First-principles data

rVV10 gives a neutral Se vacancy (next to 3 W) in NbWSe4 [P-6m2] (24-atom cell, from the pure elements) an E_form of 3.3 eV. PET-MAD-S 1.6 (machine-learned potential) predicts that a neutral missing tin atom (V_Sn) in a sheet of ordered Sn0.5Ge0.5Se2 (36-atom simulation cell, with respect to the elemental phases) has an E_form of 4.3 eV. DFT (PBEsol) gives a neutral missing aluminum atom (V_Al) in cubic tricesium hexafluoroaluminate (40-atom simulation cell, with respect to the elemental phases) an E_form of 16.4 eV. DFT (r2SCAN) predicts that a neutral Ge vacancy in wurtzite SiGe [P63mc] (36-atom cell, Ge-rich) has an E_form of 3.7 eV. PET-OMat-S (machine-learned potential) gives a neutral missing scandium atom (V_Sc) in N4Sc3Ti [#221] (32-atom simulation cell, with respect to the elemental phases) an E_form of 5.9 eV. DFT (r2SCAN) predicts that a neutral S vacancy (site 2 of 5) in W2MoS5Te [Cm] (27-atom cell, from the pure elements) (remark: doubtful: it includes the strain energy of another functional's geometry) has an E_form of 3.0 eV. PET-OMAD-S (machine-learned potential) gives neutral antisite magnesium on the lead sublattice (Mg_Pb) in As2Mg4P2Pb [#123] (36-atom simulation cell, with respect to the elemental phases) an E_form of -0.6 eV. DFT (PBEsol) predicts that neutral copper in an interstitial position (Cu_i) in Ag2CsI3 [#63] (24-atom simulation cell, with respect to the elemental phases) has an E_form of 2.1 eV. PET-OMat-S+D3(BJ) (machine-learned potential) gives neutral antisite antimony on the lithium sublattice (Sb_Li) in Br4LiSb [#166] (24-atom simulation cell, with respect to the elemental phases) an E_form of 0.5 eV. DFT (PBEsol) predicts that a neutral H interstitial in ZrAl3-type Pd3Tl [I4/mmm] (32-atom cell, Pd-rich) has an E_form of -0.6 eV. DFT (PBE) predicts that a neutral W vacancy (site 1 of 2) in TaW2N3 [P31c] (36-atom cell, from the pure elements) has an E_form of -2.6 eV. MACE-MPA-0+D3(BJ) (machine-learned potential) predicts that a neutral missing lead atom (V_Pb) in BaCa2OPb [#123] (30-atom simulation cell, with respect to the elemental phases) has an E_form of 2.6 eV.